ScPtPd2 (P4/mmm, tetragonal) | HSE06 | ΔEf -1.10 eV per atom